DFT results

Within rev-vdW-DF2//r2SCAN+rVV10, the reaction O-H* + SiH2(NMe2)2 → O-SiH2(NMe2)* + HNMe2 (first ligand exchange) on hydroxylated α-cristobalite SiO2(101) (single silanols, 4.9 OH/nm²) (simulation box cross-sectional area: 1.63 nm2) (remark: r2SCAN+rVV10 missed its lab check on barriers; other bonds change too; the saddle may be that of another motion) is found to have a ΔE‡ from an intermediate of 0.68 eV, a transition-state energy relative to the separated reactants of -0.66 eV, an E_b,rev from an intermediate state of 1.23 eV and an overall energy barrier including desorption (largest rise from any state to a subsequent one) of 1.08 eV.

Sb at the Cu(111)/TiN(111) coincidence interface with N-terminated TiN (A = 0.66 nm² per solute, coincidence lattice of 4:3 surface meshes, azimuthal rotation 30°, TiN strained by -2.4% and -2.4%) was studied in r²SCAN (remark: not checked against measurements; an idealized interface, with no sites tried inside the TiN), where its E_seg,min (from a bulk Cu substitutional site, negative if bound) equals 0.15 eV.